DFT results

- HgAg$_2$SiSe$_2$S$_2$ (space group C2, #5), (110) face: r2SCAN specific surface energy 0.3 J/m²
- tetragonal Fe2B (space group I4/mcm), (332) surface: RPBE specific surface energy 2.5 J/m²
- Fe$_7$Mn$_6$ (space group P$\bar{1}$, #2), (10$\bar{1}$) face: r2SCAN specific surface energy 2.0 J/m²
- Hf$_5$Ge$_3$B (space group P6$_3$/mcm, #193), (11$\bar{2}$0) face: r2SCAN specific surface energy 1.9 J/m²
- Pt$_4$YCa$_3$ (space group I4/mmm, #139), (103) face: r2SCAN specific surface energy 1.0 J/m²
- Mn$_8$NbHf$_3$ (space group P3m1, #156), (10$\bar{1}$0) face: r2SCAN specific surface energy 2.1 J/m²
- SnAuY$_2$ (space group Amm2, #38), (211) face: r2SCAN specific surface energy 1.1 J/m²
- In$_3$YN$_4$ (space group Cm, #8), (010) face: r2SCAN specific surface energy 1.4 J/m²
- Zr6Ru7Ga16 (space group Fm-3m), (100) surface: r2SCAN specific surface energy 1.7 J/m²
- Pt$_{10}$Zr$_7$ (space group Cmce, #64), (100) face: r2SCAN specific surface energy 2.0 J/m²
- PtTm$_4$Ge$_3$ (space group Pmm2, #25), (001) face: r2SCAN specific surface energy 1.0 J/m²
- Sr8Ga8O19 (space group Cm), (11-1) surface: r2SCAN specific surface energy 1.1 J/m²
- Nb3Si (space group I-4), (130) surface: r2SCAN specific surface energy 2.5 J/m²
- Mg$_2$Si$_5$N$_8$ (space group P2$_1$, #4), (101) face: r2SCAN specific surface energy 2.0 J/m²
- PbSe2 (space group I4/mcm), (112) surface: PBEsol specific surface energy 0.3 J/m²
- Ru$_3$V$_2$Si (space group Cmmm, #65), (021) face: r2SCAN specific surface energy 2.5 J/m²